First-principles data

Calculations on the hexagonal BaPd3Zn2 (10-10) surface (P6/mmm, no. 191) with r²SCAN yield a work function Φ of 2.53 eV. With r²SCAN+rVV10, we obtain for trigonal Ge2Te3 (P-3, no. 147) a formation energy per atom of -0.03 eV per atom. Calculations on monoclinic CaAlSiN3 (CASN) (P21, no. 4) with HSE06 yield a formation energy per atom of -1.39 eV per atom. With r²SCANh, we obtain for Al16C8TeS7 (I-4) a theoretical band-gap energy of 2.13 eV. With r²SCAN+rVV10, we obtain for rhombohedral Pb3Bi2Te2Se4 (R-3m, no. 166) a shear modulus of elasticity of 22 GPa and a Young's modulus (Y) of 56 GPa. With r²SCAN+U, we obtain for LaYTi2O6 (Pmc21) a compression modulus of 178 GPa. Calculations on monoclinic Zr2NiCu (P21/m, no. 11) with r²SCAN yield a formation energy per atom of -0.29 eV per atom. Calculations on Rh3TlPbSe2 (R-3m) with r²SCAN+rVV10 yield a net magnetization of 0.00 Bohr magnetons per atom. Calculations on triclinic Li6Zn3(BO3)4 (P-1, no. 2) with r²SCAN yield a compression modulus of 84 GPa. Calculations on half-Heusler ZrCoSb (F-43m, no. 216) with HSE06 yield a theoretical band-gap energy of 1.57 eV. With r²SCAN, we obtain for the (017) surface of Ca3Pd4As4 (Immm) a work function Φ of 4.02 eV. Calculations on the monoclinic Ag2CdSiS4 (010) surface (Pc, no. 7) with r²SCAN yield a surface energy of 0.28 J/m². With r²SCAN, we obtain for orthorhombic LaUO4 (Fddd, no. 70) a formation energy per atom of -3.73 eV per atom. Calculations on orthorhombic MgB12C2 (Imma, no. 74) (atoms: as cut) with G0W0@r²SCAN yield a theoretical Eg (G0W0) of 3.18 eV. With HSE06, we obtain for tetragonal BaAg2GeS4 (I-42m, no. 121) a theoretical band-gap energy of 1.65 eV. When it is measured, the band gap is 2.12 eV (tetragonal). With r²SCAN, we obtain for the tetragonal Ni8Zn (110) surface (I4/mmm, no. 139) a surface energy of 2.27 J/m². Calculations on Pr2Pa2O7 (Fd-3m) with r²SCAN yield a volume per atom of 15.3 Å³ per atom. Calculations on the 1T-silicon ditelluride (01-13) surface with vdW-DF3-opt2 yield a work function Φ of 4.96 eV. With r²SCAN, we obtain for tetragonal NbBO4 (I41/amd, no. 141) a clamped-ion permittivity ε∞ computed with the r2SCAN functional of 5.46. Calculations on monoclinic Ag2CdSiTe2S2 (C2, no. 5) with a search for surface states (r²SCAN) (remark: may differ on a face or cut of like energy) yield a theoretical Eg(surface, semilocal) of 1.07 eV. Calculations on the monoclinic Sm3Mg7Ga4 (112) surface (C2/m, no. 12) with the study of adsorption in HSE06 (starting from r²SCAN's structures) yield an energy of chlorine adsorption with the Heyd–Scuseria–Ernzerhof (HSE06) functional of -2.523 eV. With r²SCAN+rVV10, we obtain for cubic PaGe3 (Pm-3m, no. 221) an elongation of the Wulff shape of 1, a flatness of the Wulff polyhedron of 1, a dominant facet family's share of the equilibrium crystal shape (ECS) area of 58 %, a Wulff-averaged surface energy of 1.376 J/m², a formation energy of a 5 nm nanoparticle of -0.231 eV per atom and an equilibrium morphology sphericity of 0.94. Calculations on the tetragonal Hf3Tl (101) surface (I4/mmm, no. 139) with r²SCAN yield a work function Φ of 4.16 eV. Calculations on the Fe3C-type Pt3Si (021) surface with PBEsol yield a surface energy of 1.79 J/m². With r²SCAN+rVV10, we obtain for cubic Cd3ZnTe4 (P-43m, no. 215) a volume per atom of 32.9 Å³ per atom. Calculations on monoclinic BaSrPrNbO6 (P21, no. 4) with r²SCAN+rVV10 (remark: 4f moments left out) yield a net magnetization of 0.00 Bohr magnetons per atom. Calculations on AgIn5Se8 (P-42m) with the study of doping limits (r²SCAN+rVV10, against HSE06's band edges) yield an n-type doping limit below the conduction band minimum of -0.13 eV and a p-type Fermi level limit above Ev of 0.48 eV. With r²SCAN+D4, we obtain for tetragonal Cd5OS4 (I-4, no. 82) a net magnetization of 0.00 Bohr magnetons per atom. With r²SCAN, we obtain for ThRh2Ge2 (I4/mmm) a net magnetization of 0.00 Bohr magnetons per atom. With r²SCAN, we obtain for the trigonal SrMg2As2 (10-11) surface (P-3m1, no. 164) a surface energy of 0.56 J/m². Calculations on tetragonal MnRu5Ga4 (P4/mmm, no. 123) with r²SCAN yield a volume per atom of 13.4 Å³ per atom. Calculations on orthorhombic V3C (C2221, no. 20) with r²SCAN yield a mass density of 5.88 g/cm³, a formation energy ΔEcp relative to the most competing phases of 74 meV per atom, an atomization energy per atom of 5.76 eV per atom and an electronic density of states at the Fermi level N(EF) of 0.44 per eV per atom.